Calculated properties

With DFT-LDA, we obtain for Bi substituting for Te (site 2 of 2) in WMo2Se2Te4 (P-6m2) (1 in 16) (remark: doubtful) a net magnetic moment of the simulation cell (spin only) of 0.002 μ_B and a maximum local spin moment of 0.000 μ_B.

Calculations on Lu incorporated on the Ca sublattice (LuCa) in scheelite-type calcium molybdate (25% Lu) with GGA-PBEsol yield a net magnetic moment of the simulation cell (spin only) of 0.998 μ_B and a maximum local spin moment of 0.170 μ_B.

Calculations on Ti substituting for Sr in tetragonal SrHfO3 (I4/mcm) (1 in 8) with r²SCAN yield a net magnetic moment of the simulation cell (spin only) of 2.002 μ_B and a maximum local spin moment of 1.651 μ_B.

With rSCAN, we obtain for P incorporated on the O sublattice (PO) (site 1 of 4) in ordered LaTa<sub>0.5</sub>Nb<sub>0.5</sub>O<sub>4</sub> (No. 3) (12.5% P) a net magnetic moment of the simulation cell (spin only) of 1 μ_B and a maximum local spin moment of 0.380 μ_B.

With HISS, we obtain for the neutral Cd vacancy (VCd) (site 4 of 6) in Cd<sub>6</sub>STe<sub>5</sub> (No. 156) (36-atom cell) (remark: doubtful) a net magnetic moment of the simulation cell (spin only) of 0.368 μ_B and a maximum local spin moment of 0.085 μ_B.

Calculations on the neutral F vacancy (VF) in RbLiSiF<sub>6</sub> (No. 149) (27-atom cell) with r²SCAN+D4 yield a net magnetic moment of the simulation cell (spin only) of 1 μ_B and a maximum local spin moment of 0.130 μ_B.

Calculations on neutral Mg on the Ga site (MgGa) in ordered MgGa<sub>1.5</sub>Al<sub>0.5</sub>O<sub>4</sub> (No. 160) (28-atom cell) with DFT-LDA yield a net magnetic moment of the simulation cell (spin only) of 1 μ_B and a maximum local spin moment of 0.294 μ_B.

With GGA-PBEsol, we obtain for C incorporated on the O sublattice (CO) (next to 1 Sn) in K2NiF4-type barium orthostannate (12.5% C) a net magnetic moment of the simulation cell (spin only) of 2 μ_B and a maximum local spin moment of 1.163 μ_B.

Calculations on a neutral I vacancy (next to 2 Ge) in Cs2GeI4 (I4/mmm) (35-atom cell) with r²SCANh (remark: doubtful) yield a net magnetic moment of the simulation cell (spin only) of 1 μ_B.

With PBE0, we obtain for Rb incorporated on the Ba sublattice (RbBa) in ordered Ba<sub>0.5</sub>Ca<sub>0.5</sub>O (No. 62) (1 in 8) (remark: doubtful) a net magnetic moment of the simulation cell (spin only) of 1 μ_B.

With GGA-PBEsol, we obtain for Fe incorporated on the Zn sublattice (FeZn) in kesterite-type CZTS (1 in 4) a net magnetic moment of the simulation cell (spin only) of 3.926 μ_B and a maximum local spin moment of 2.973 μ_B.

With mTASK, we obtain for the neutral Cs vacancy (VCs) in Cs<sub>2</sub>KIrH<sub>6</sub> (No. 225) (40-atom cell) a net magnetic moment of the simulation cell (spin only) of 1 μ_B and a maximum local spin moment of 0.253 μ_B.